First-principles data

We ran HISS on a silicon dangling bond back-bonded to three oxygen atoms near the interface of SiO<sub>2</sub> with Si<sub>0.5</sub>Ge<sub>0.5</sub>(001) coherently strained to Si (3.6 Å into the amorphous SiO2 from interface 2, total charge 0, reaction: Si-H + H2O → Si-OH + H2) (remark: one path at one site in one model; an end point may not be fully relaxed; not checked against measurements) and found that its ΔE<sub>IS</sub> relative to a lone neutral passivated DB and H<sub>2</sub>O gas is -0.17 eV and its transition-state energy E<sub>TS</sub> referenced to the isolated neutral passivated dangling bond and H<sub>2</sub>O(g) is 1.52 eV.
We ran r2SCAN+rVV10 on a Si dangling bond (backed by two Si and one Ge, a model of the Pb1 centre) near the interface of SiO2 on Si0.75Ge0.25(001) strained to Si (1.0 Å into the Si0.75Ge0.25 from interface 1, total charge 0, reaction: Si-F + H2O → Si-OH + HF) (remark: one path at one site in one model; not checked against measurements) and found that its ΔE<sub>IS</sub> relative to a lone neutral passivated DB and H<sub>2</sub>O gas is -0.41 eV and its final-state energy relative to the isolated neutral passivated site and gas-phase H<sub>2</sub>O is -0.02 eV.